Computed values

Compound; Theory; Direct electron Auger coefficient Cn (log10) [cm⁶/s]; Direct hole Auger coefficient Cp (log10) [cm⁶/s]
GaSb (ε = +1.25%); golden rule with model ε(q) on k·p from HSE with spin-orbit coupling, exact exchange interpolated by composition; -29.21; -29.13